Within r²SCAN, W2InSi3 [#99] is found to have a formation energy of -0.02 eV/atom. Within HSE06+BSE, KAg2BiCl6 [#148] is found to have a binding energy of the lowest direct exciton of 0.986 eV, an energy of the lowest bright exciton of 3.537 eV and a refractive index at 589 nm with excitons of 2.002. BaHgAsH [#129] (-1.5% (001) biaxial strain) was studied in optB88-vdW, where its theoretical band gap equals 0.00 eV. CeNI [#129] was studied in MACE-MPA-0+D3(BJ) (machine-learned potential), where its formation energy equals -1.82 eV/atom. Within LDA, Cd5SSe3Te [R3m] is found to have a theoretical band gap of 0.00 eV. HfNb2WN4 [#25] was studied in GGA-PBEsol, where its bulk modulus equals 336 GPa. Within r²SCAN, AgMn2GaSe4 [#121] (remark: not the ground state) is found to have an electron effective mass of 0.10 m_e. InAlPSb [#6] was studied in PET-OMat-S (machine-learned potential), where its bulk modulus equals 53 GPa. W3Al [#223] was studied in HSE, where its theoretical band gap equals 0.00 eV. Mg6HgSe3Te4 [R3m] was studied in MACE-MPA-0 (machine-learned potential), where its elastic constant C44 equals 11.12 GPa, its Poisson's ratio (Hill average) equals 0.344, its longitudinal speed of sound in a polycrystal equals 3.764 km/s, its transverse speed of sound in a polycrystal equals 1.836 km/s and its elastic Debye temperature equals 194.3 K. Within RS-DDH, potassium hexafluoroniobate [#225] is found to have a theoretical band gap of 11.69 eV. AgSrCO3F [P-6m2] (on the lattice of KSrCO3F) was studied in LDA, where its theoretical band gap equals 1.54 eV. ZnCd2Se3 [#156] (uniaxial [0001] strain of -1%) was studied in r²SCAN, where its lowest optical phonon at the zone centre (negative if imaginary) equals 22.70 cm⁻¹. aluminum arsenate [#65] was studied in GGA-PBEsol, where its transverse speed of sound in a polycrystal equals 5.319 km/s and its elastic Debye temperature equals 838.5 K. RuGaGe [F-43m] was studied in HISS, where its bulk modulus equals 156 GPa. Sr4AsP11 [P1] (on the lattice of Ba4AsP11) was studied in HSE, where its lowest optical phonon at the zone centre (negative if imaginary) equals 44.60 cm⁻¹.